DFT results

Zr2SiAsS2 (P-4m2) | r²SCAN (remark: metallic, and in good metals electrons carry most of the heat) | bulk over shear modulus 2.08 | longitudinal sound speed 6.13 km/s | transverse sound speed 3.32 km/s | mean sound speed 3.70 km/s | Debye temperature 423 K | minimum lattice thermal conductivity 1.0 W/(m K)
Fr2CrF5 (P4/mmm) | HSE | sizes of the largest moments within atomic spheres (Cr) 2.42 μB
YTbK$_2$Te$_4$ (P2/m, No. 10) | r2SCAN+rVV10 | nearest neighbours (Tb–Te) 3.10 Å | nearest neighbours (Y–Te) 3.10 Å | nearest neighbours (K–Te) 3.48 Å
Cu$_3$YPb$_2$Ba$_2$O$_8$ (P222$_1$, No. 17) | r2SCAN+U | formation energy -1.98 eV/atom
NbHfSi$_2$As$_2$ (P4mm, No. 99) | r²SCAN | resistivity times mean free path along worst axis 64.5 ×10⁻¹⁶ Ω m²
Pt$_2$BaS$_3$ (P4$_1$2$_1$2, No. 92) | r²SCAN | bulk over shear modulus 3.63 | longitudinal sound speed 3.60 km/s | transverse sound speed 1.61 km/s | mean sound speed 1.82 km/s | Debye temperature 191 K | minimum lattice thermal conductivity 0.47 W/(m K)
SnRhY$_2$Si (C2/m, No. 12) | r²SCAN | states at the Fermi level per eV per atom of its element (Y 4d) 0.72 | states at the Fermi level per eV per atom of its element (Rh 4d) 0.47 | states at the Fermi level per eV per atom of its element (Sn 5s) 0.015 | states at the Fermi level per eV per atom of its element (Sn 5p) 0.20 | states at the Fermi level per eV per atom of its element (Si 3p) 0.29
RbCsGeO$_2$Se (C2/m, No. 12) | r2SCAN+rVV10 | distance to the next valence band 0.01 eV
Ta$_4$PbO$_{11}$ (R32, No. 155) | r2SCAN + spin-orbit coupling | valence spin splitting 0.00 meV | conduction spin splitting 15 meV | conduction spin splitting coefficient α 0.18 eV Å
C$_{18}$H$_6$Mg$_3$O$_{12}$ (R$\bar{3}$, No. 148) | r2SCAN + spin-orbit coupling | valence spin splitting 0.00 meV | valence spin splitting coefficient α 0.00 eV Å | conduction spin splitting 0.00 meV | conduction spin splitting coefficient α 0.00 eV Å
P$_2$Se$_2$O$_9$ (Cc, No. 9) | r²SCAN | bulk over shear modulus 1.44 | longitudinal sound speed 5.54 km/s | transverse sound speed 3.33 km/s | mean sound speed 3.68 km/s | Debye temperature 479 K | minimum lattice thermal conductivity 1.3 W/(m K)
OsNdSi$_3$ (I4mm, No. 107) | r²SCAN | elastic constant (C11) 217 GPa | elastic constant (C12) 71.3 GPa | elastic constant (C13) 89.4 GPa | elastic constant (C33) 233 GPa | elastic constant (C44) 67.9 GPa | elastic constant (C66) 68.9 GPa
LaHfNi2Si2 (P-3m1) | r²SCAN | plasma frequency 3.49 eV | rms Fermi velocity 4.02 ×10⁵ m/s | resistivity times mean free path 17.5 ×10⁻¹⁶ Ω m² | lowest plasma frequency 3.45 eV | highest plasma frequency 3.51 eV | resistivity times mean free path along best axis 16.6 ×10⁻¹⁶ Ω m²
K$_2$GeP$_2$ (Ibam, No. 72) | r2SCAN+rVV10 | energy above hull 0.0 meV/atom | cohesive energy 3.09 eV/atom | density 2.54 g/cm³
RhV$_2$C (R3m, No. 160) | r²SCAN | nearest neighbours (V–C) 2.00 Å | nearest neighbours (V–Rh) 2.64 Å
Hg$_2$CeKBr$_8$ (P$\bar{1}$, No. 2) | r2SCAN+rVV10 | other spins edge below the valence band top 1.73 eV | other spins edge above the conduction band bottom 0.01 eV
V$_3$O$_5$F (Pm, No. 6) | r2SCAN+U | formation energy -2.59 eV/atom
ScZr2Zn (P4mm) | r²SCAN | hydrostatic bulk modulus 80.0 GPa
IrRh$_5$S$_8$ (F$\bar{4}$3m, No. 216) | r²SCAN | theoretical band gap with spin-orbit coupling 0.00 eV
TbH$_2$I (R$\bar{3}$m, No. 166) | r2SCAN+rVV10 shifted to the HSE06 gap (remark: 4f levels left out) | theoretical onset above band gap 0.39 eV | onset of direct absorption at 10 per μm 2.66 eV | direct absorption at 589 nm 0.00 per μm | efficiency of an ideal solar cell 0.5 μm thick by direct absorption 7.8 %
CrSrRbF$_6$ (Imma, No. 74) | r2SCAN+U shifted to the HSE06 gap | refractive index at long wavelengths 1.46 | electronic permittivity 2.13 | refractive index at 589 nm 1.47 | birefringence at long wavelengths 0.028 | birefringence at 589 nm 0.028 | Abbe number 78
RbGeH (P2$_1$/m, No. 11) | r2SCAN+rVV10 | nearest neighbours (Ge–H) 1.60 Å | nearest neighbours (Rb–H) 2.71 Å
Pd$_3$CuO$_8$ (C2/m, No. 12) | r2SCAN+rVV10 shifted to the HSE06 gap | refractive index at 589 nm (along a) 2.37 | refractive index at 589 nm (perpendicular to the ab plane) 3.43 | refractive index at 589 nm (along b) 3.80
Sn$_2$AlInBa$_3$ (Imm2, No. 44) | r²SCAN | quadrupole coupling size (Al) 2.89 MHz | highest NQR line (Al) 0.862 MHz